DFT results

Q: What does HSE06 give for ordered Ba$_{0.5}$Ca$_{0.5}$Se$_{0.5}$Te$_{0.5}$ [R3m, #160]?
A: The theoretical VBM–CBM gap is 2.35 eV.

Task: estimate the PET-OMat-S (machine-learned potential) result for NbMnFe [Imma, #74] (uniaxial strain ε = -1% along [100]).
Answer: E$_{strained}$ − E$_{unstrained}$ 0.551 meV per atom and axial stress under uniaxial loading (tensile positive) -1.411 GPa

Task: estimate the rVV10 result for SnSbAs$_2$ [R3m, #160].
Answer: lowest optical-branch frequency at the BZ center (negative for an imaginary mode) 27.27 cm⁻¹

Q: What does HSE06 give for K$_2$TiFCl$_4$ [P4/mmm, #123]?
A: The max. atomic spin moment m$_s$ is 0.883 μB.

Q: What does PBEsol+DMFT give for Fe$_4$Al$_3$Ge [P4/mmm, #123]?
A: The long-time d-shell moment in the paramagnet (maximum over sites) is 0.544 μB, the max. instantaneous d moment is 1.707 μB and the effective mass enhancement is 1.603.

Task: estimate the PET-OMat-S (machine-learned potential) result for Sn$_2$BiSbSe$_2$S$_3$ [Cm, #8].
Answer: V/N 28.3 Å³/atom

Q: What does PET-OMAD-S+D3(BJ) (machine-learned potential) give for LiLuTe$_2$ [R-3m, #166]?
A: The C44 is 32.30 GPa, the Poisson's ratio (Voigt–Reuss–Hill average) is 0.259, the longitudinal sound velocity v$_l$ (polycrystalline) is 3.233 km/s, the aggregate shear-wave velocity V$_S$ is 1.844 km/s and the elastic Debye temperature θ$_D$ is 209.1 K.

Q: What does PET-OMAD-S (machine-learned potential) give for SrPt$_2$PbGe [P4/nmm, #129] (remark: without LO-TO splitting)?
A: The highest Γ-point phonon frequency is 237 cm⁻¹.